Calculated properties

At the optB88-vdW//rev-vdW-DF2 level, Ti(N(CH3)2)4 adsorbed on Si-terminated C54-TiSi2(111) precovered with 5.5 I per nm² (1.82 nm² cell) (remark: the same calculation in rev-vdW-DF2 missed its lab check on clean surfaces) shows an adsorption energy (negative values indicate binding) of -0.98 eV. According to ωB97M-V/SMD//B3LYP-D4 with no outer waters, the aqueous conversion of [Zn(C3H4N2)2(OH)(H2O)]⁺ (distorted tetrahedral, singlet, ligand bound by 2 ring N, protonated at ring N ×2) to [Zn(C3H4N2)2(OH)(H2O)2]⁺ (trigonal bipyramidal, singlet, ligand bound by 2 ring N, protonated at ring N ×2) (balanced by liquid water; ligand, in any protonation state: imidazole) (remark: not checked against measurements) has a standard free energy change ΔG° at 25 °C of 12.3 kJ/mol. At the r²SCAN ΔSCF on r²SCAN+rVV10 geometries level, a Cl atom (in Cl3Ge; bonded to Ge, and to Zr of the surface; one of 2 alike) of reacted GeCl4 (split into Cl3Ge (on O and Zr) and Cl (on Zr)) on clean ($\bar{1}$11)-oriented monoclinic ZrO$_2$ surface (coverage 0.75 per nm²) (remark: its lab check passed, but had no case like this; other products may be lower) shows a BE(Cl 2p3/2) relative to E$_{vac}$ of the surface prior to adsorption (single-line experimental calibration) of 205.37 eV. According to r²SCAN-D4/SMD//B3LYP-D4, the aqueous cleavage of the In-O bond of In(OH)2(H2O)-OSn(OH)3 (a cluster model of an oxide of In, Ga, Zn or Sn, such as IGZO or ITO) by acid hydrolysis with H3O⁺ (3 further explicit waters, etchant at 1 mol/L, hydrolysis) (remark: this method missed its lab check; includes the metal's uptake of water; the metal may hold too few waters; forms with a further bridge, which can be much lower, were left out) has a product-complex free energy at 25 °C, referenced to the free reactants of -102.1 kJ/mol. At the r²SCAN+rVV10 level, an isolated P atom on free-standing pristine single-layer 1H-MoS$_2$ (where it lands) shows a distance along the surface normal from the sheet mid-plane of 3.56 Å, a Bader charge q on the P atom of 0.38 e, a μ_P (PAW sphere) of 0.36 μB, a distance d(P–S) from the guest P to the sheet's closest S of 2.00 Å, a maximum displacement of the membrane atoms of 0.04 Å and a total spin moment M$_s$ of 1 μB. According to r²SCAN+rVV10, a C atom (bonded to 2 H, C and Zn) of intact adsorbed ZnEt2 on clean (001)-oriented monoclinic HfO$_2$ surface (coverage 0.95 per nm²) (remark: the surface is metastable, as it has a lower form) has a shortest C-H bond distance of 1.09 Å, a maximum C–H bond length of 1.10 Å, a C-C bond distance of 1.53 Å, a bond length d(C-Zn) of 2.00 Å and a height h above the top non-H atom of the adsorbate-free slab of 1.9 Å. At the DD-RSH-CAM level, a Pt dopant on an Al site in ordered Sc$_{0.125}$Al$_{0.875}$N (Cm, no. 8) (an ordered alloy, on the 2a site with 4 N neighbours at a mean 1.91 Å) (remark: a charge may not be stable; the carriers may be the host's own) shows a most positive thermodynamically stable charge state of 3 e. According to optB88-vdW//rev-vdW-DF2, the surface reaction CH$_3$N(CH$_3$)CH$_2$CHN(CH$_3$)CH$_3$_ads → CH$_3$N(CH$_3$)CH$_2$CH_ads + N(CH$_3$)$_2$_ads on NiAl(100), Al termination (remark: not checked against measurements) has a ΔE$_{rxn}$ (species adsorbed separately) of -1.45 eV. At the LAK on r²SCAN geometries level, an O atom (bonded to 3 Ga; 3.23 Å from the defect) at an O vacancy (charge 0; the missing O was bonded to 3 Ga; nearest metals Ga at 1.4 Å, Ga at 1.6 Å, Ga at 2.6 Å, Ga at 3.3 Å and Ga at 3.3 Å) in amorphous Ga-Zn-O with Ga:Zn = 5:1 (remark: such values missed their lab check; a learned potential made the glass; includes a lasting rearrangement of the glass) shows a ¹⁷O quadrupole coupling constant (C_Q) of 5.21 MHz. According to harmonic transition-state theory on RPBE//rev-vdW-DF2, SiH$_3$CH$_3$* → SiH$_2$CH$_3$* + H* on Ni/Si-terminated NiSi(111) with 5.2 preadsorbed CH$_3$ per nm² (1.16 nm² cell) (remark: DFT didn't follow the whole path; the reactant is unbound in this method, so this means little) has a log10 of the rate constant of the forward reaction in s⁻¹ at 200 °C of -1.3, a log10 of the rate constant of the forward reaction in s⁻¹ at 300 °C of 0.7 and a log10 of the rate constant of the forward reaction in s⁻¹ at 400 °C of 2.1. According to r2SCAN, an O atom (bonded to 2 Ga and 2 Zn; 3.05 Å from the defect) at interstitial H (charge -1; as a hydroxyl; nearest metals Ga at 2.3 Å, Zn at 2.4 Å, Ga at 2.5 Å, Ga at 2.5 Å and Zn at 2.7 Å) in amorphous Ga-Zn-O with Ga:Zn = 2:1 (remark: such values missed their lab check; a learned potential made the glass; metals trap two of the electrons; includes a lasting rearrangement of the glass) has a ¹⁷O quadrupole coupling constant (C_Q) of 2.52 MHz and an electric-field-gradient (EFG) asymmetry η of 0.59. According to r2SCAN, Ru (Fm$\bar{3}$m, no. 225) (in hydrostatic tension) has a three times the bulk modulus (3B) of 996 GPa. According to LAK ΔSCF on r²SCAN geometries, an O atom (of a hydroxyl; neighbours Zn at 2.04 Å (which has 4 O), Ga at 2.07 Å (5 O), Zn at 2.31 Å (4 O); H at 0.988 Å; 0.99 Å from the defect) at interstitial H (charge -1; as a hydroxyl; nearest metals Zn at 2.4 Å, Ga at 2.6 Å, Zn at 2.6 Å, Ga at 2.7 Å and Zn at 2.8 Å) in amorphous InGaZnO_x (In/Ga/Zn molar ratio 1/1/4) (remark: a learned potential made the glass; the structure isn't a minimum in HSE06; it may ionize in a larger cell; metals trap two of the electrons, and in HSE06 such forms are almost never as stable as charge +1; includes a lasting rearrangement of the glass; without the cell's charged background, about 0.2 eV higher per unit of positive charge) has a ΔBE(O 1s) relative to the O mean in the defect-free film of 0.52 eV. According to binary-encounter-Bethe (BEB) theory on Hartree-Fock orbitals with an ωB97M-V threshold, gaseous GeEt (name: ethylgermanium) (remark: this method missed its lab check) has a maximum total electron-impact ionization cross section of 10.0 Å². At the one-shot HSE06 on r²SCAN+rVV10 orbitals and geometries level, a Pca2_1 Hf$_{0.5}$Zr$_{0.5}$O$_2$ (010) slab in vacuum (6 cation layers) (polar axis c, Hf and Zr in alternate planes, 2×1 cell, bare, doped with 2 Gd for Hf and 1 O vacancy per 53 Å² cell, dopants in the second cation layer) (remark: not checked against measurements; includes a move of the O vacancy to the surface) shows an energy to dissolve cubic bixbyite Gd$_2$O$_3$ in the host and precipitate monoclinic HfO$_2$ of -0.115 eV per Gd. According to PBEsol, the Σ5 (210)[001] symmetric tilt coincidence-site-lattice boundary in CsCl-type RuAl with Cu occupying the Al site (one solute atom per 1.19 nm²) (remark: not checked against measurements) has a Rice-Wang embrittlement energy per solute atom, signed negative for embrittlers and positive for cohesion enhancers, solute not redistributed after cleavage of 0.40 eV. According to r²SCAN+rVV10, the reaction P=O + H2 → P(H)-OH of one molecule with one P=O bond in borophosphosilicate glass with three B and two P to 14 Si (modelled as Si28B6P4O75) (at one 1.46 Å bond picked for a low transition state, with the attacked P bonded to O at 1.46, O at 1.56, O at 1.57 and O at 1.58 Å, and the double bond's O to 1 P, in the product) (remark: the glass is a bond-switching model) has a net charge on the attacked P by Bader partitioning of 3.57 e, a partial charge on the double bond's oxygen from Bader analysis of -1.44 e, a QTAIM charge of the molecule's attacking H atom of -0.56 e and a q$_{Bader}$(transferred H) of 0.70 e. At the r²SCAN+rVV10 level, the band of the O-H stretch of OH bonded to Hf and O (one mode per cell) at the reacting site after the step O-HfCl3* + H2O2 → O-HfCl2(OOH)* + HCl (earlier: HfCl4 binds at O-H and loses Cl as HCl) on (101) surface of α-cristobalite SiO$_2$ with 4.9 Q³ silanols/nm² (1.6 nm² cell) (remark: not checked against measurements; the product may have lower forms) shows an integrated IR absorption intensity per cell, polarised along the surface normal of 49 km/mol. According to rev-vdW-DF2 with HSE06 band edges, a Co interstitial defect in B-Ta$_2$O$_5$ (with the pure elements as reservoirs) (remark: a lower state may be missing; not checked against measurements) has a defect formation energy at mid-gap of -0.21 eV and a most stable charge state with the Fermi level at midgap of 3 e. According to G₀W₀@r²SCAN + r²SCAN relaxation energies, a Pd dopant on an In site in ordered In$_{0.125}$Al$_{0.875}$N (Cm, no. 8) (an ordered alloy) (remark: less sure for a partly filled d or f shell; a charge may not be stable; an unsure finite-size correction; the host's gap may be too narrow; not converged with the cell's size; not checked against measurements) has an E(3-/2-) - E$_{VBM}$ of 4.58 eV. According to DD-r²SCAN, a Mn dopant on an Y site in C-type Y$_2$O$_3$ (on the Y site with 6 O neighbours at a mean 2.28 Å, net spin 3 μB at charge +1 and 4 μB at charge 0) (remark: the carrier changes its orbital on the way; from an extrapolated curve; such barriers missed their lab check, and real ones can be far lower) has a classical electron capture barrier at charge +1 from the configuration coordinate diagram of 1.70 eV. According to r²SCAN+rVV10, one HCl molecule in amorphous GeSe2 (at one cell's lowest site, centred 3.39 Å from the nearest atom of the undisturbed glass, closest contact H to Se 2.34 Å, at rest) (remark: a learned potential made the glass) has a QTAIM charge of the molecule of -0.09 e, a bond distance within the molecule of 1.318 Å, a maximum host-atom displacement of 0.27 Å and a glass deformation energy E$_{def}$ of 0.05 eV. According to harmonic transition-state theory on r²SCAN+rVV10//rev-vdW-DF2, the reaction SiH$_4$* → SiH$_3$* + H* on Ru/Si-terminated CsCl-type RuSi(110) with 6.2 CO per nm² preadsorbed (0.97 nm² cell) (remark: the same calculation in rev-vdW-DF2 missed its lab check on clean surfaces' barriers) has a log10 of the reverse rate constant in s⁻¹ at 300 °C, per site at unit coverages of 3.6 and a log10(s$_r$) at 300 °C, with s$_r$ the reactive sticking coefficient without blocking by the layer of 0.0. According to RPBE on r²SCAN geometries, a K dopant on a Ta site in Ta$_4$N$_3$ (I4/mmm, no. 139) (vacancy-ordered rock-salt structure, the lowest of the inequivalent sites) (remark: not checked against measurements) has a K impurity formation energy, referenced to bulk K and bulk Ta of 3.71 eV. At the TASK on r²SCAN+rVV10 geometries level, an MFM capacitor at 0 V (ferroelectric: Pca21 Hf$_{0.5}$Zr$_{0.5}$O$_2$ (111), both electrodes: Rh (111)) (6 cation planes thick, ordered alloy, fcc Rh strained to fit the film, abrupt single-domain model, polarization counted from cubic fluorite, with 1/2 F added for each outermost cation at its top interface, at the bottom electrode) (remark: the same calculation in r2SCAN+rVV10 missed its lab check; rough, as the potential in the film isn't linear; includes any change in the interface's bonding) shows a change in electron Schottky barrier height on polarization reversal (P away from minus toward the electrode) of 0.06 eV. At the r²SCAN+rVV10 on rescaled r²SCAN geometries level, a F interstitial defect in W$_2$C (P$\bar{3}$1m, no. 162) (under 1 bar of F2, if no compound forms) (remark: not checked against measurements) shows a log10 of the fluorine solubility (atoms per host atom) at 100 °C of -2.3, a log10 of the fluorine solubility (atoms per host atom) at 400 °C of -3.2 and a log10 of the fluorine solubility (atoms per host atom) at 800 °C of -3.5. According to ωB97X-D3(BJ), the gas-phase oxidative addition RhCl(CO)2 + GeH4 → RhH(GeH3)Cl(CO)2 has a Hirshfeld stockholder charge of the first reactant's rhodium atom of 0.27 e, a length of the reacting Ge–H bond in the second reactant of 1.53 Å, a MBO(Ge–H) for the reacting bond in the second reactant of 0.96 and a Hirshfeld charge at the Ge center of the second reactant of 0.24 e. At the r²SCAN molecular dynamics level, one impact of a neutral 8 eV He atom on bare W(100) slab (incident along the normal, on a line that passes 1.29 Å from W at the top and 1.64 Å from W at the top, slab at 0 K, at the moment of the greatest force on the projectile) (remark: one trajectory, not a mean) shows a force on the incident particle of 12.7 eV/Å, a r$_{NN}$(projectile–W) of 1.46 Å, a depth of the projectile relative to the highest host atom (positive below, negative above) of -0.74 Å and a projectile kinetic energy E$_k$ of 3.60 eV. At the LAK on r²SCAN geometries level, an O atom (bonded to 4 Zn; 2.95 Å from the defect) at interstitial H (charge +1; as a hydroxyl; nearest metals Zn at 2.4 Å, Zn at 2.5 Å, Zn at 2.7 Å, In at 2.8 Å and Zn at 3.0 Å) in amorphous In-Zn-O with In:Zn = 1:3 (remark: such values missed their lab check; a learned potential made the glass) shows a ¹⁷O quadrupole coupling constant (C_Q) of -2.13 MHz. At the PW6B95-D3(BJ)//ωB97X-D3(BJ) level, an intermediate in the gas-phase exchange of ligands between Zr(CH$_3$)F$_3$ and Al(CH$_3$)$_3$ to give Zr(CH$_3$)$_2$F$_2$ and Al(CH$_3$)$_2$F (singlet, with both the old and the new bonds, off the path) (remark: not checked against measurements) shows an enthalpy relative to the separated reactants at 298 K of -85.6 kJ/mol. According to r²SCAN+rVV10, S on Te's site in Bi3SbTe6 (R-3m) (an ordered alloy, on the 6c site with 3 Bi neighbours at a mean 3.07 Å) has a net atomic charge of S from Bader analysis, defect charge state 0 of -0.82 e. At the r²SCAN + harmonic transition-state theory level, a regular Si-Si bond near the SiO$_2$/Si$_{0.75}$Ge$_{0.25}$(001) interface with Si$_{0.75}$Ge$_{0.25}$ strained to Si (1.5 Å into the Si0.75Ge0.25 from interface 1, total charge 0, reaction: Si-Si + H2O → Si-OH + H-Si) (remark: one path at one site in one model; a route with other bond changes is lower; HSE06 and r2SCAN have different tops; only H's modes are counted; no tunnelling; not checked against measurements) shows a forward H/D kinetic isotope effect at 125 °C of 4.7, a forward H/D kinetic isotope effect at 400 °C of 2.7, a reverse H/D kinetic isotope effect at 125 °C of 2.0 and a reverse H/D kinetic isotope effect at 400 °C of 1.7.